DFT results

amorphous HfO$_2$ film surface with an areal OH density of 6.7/nm², reaction HfCl4 → HfCl3* + Cl* at a full inhibitor layer of benzotriazole (bound by benzotriazole + OH* → C6H4N3* + H2O; 4.2 per nm²), less one molecule per cell,, 1.19 nm² cell by HSE06-D3(BJ)//r²SCAN+rVV10 (remark: not checked against measurements; one patch of a glass that a learned potential made; other bonds change too) -> reaction energy (from the separated reactants to the adsorbed products) -1.49 eV
pristine TiN(100), reaction [C2H6N]* + Mo(CO)6 → [C2H6N]Mo(CO)5* + CO at a full inhibitor layer of bis(dimethylamino)dimethylsilane (bound by SiMe2(NMe2)2 → SiC4H12N* + C2H6N*; 1.1 per nm²), 1.78 nm² cell by rev-vdW-DF2//r²SCAN+rVV10 (remark: not checked against measurements; other bonds change too) -> reaction energy (from the separated reactants to the adsorbed products) -0.24 eV, reaction energy (from the separated reactants to the separated products) 0.79 eV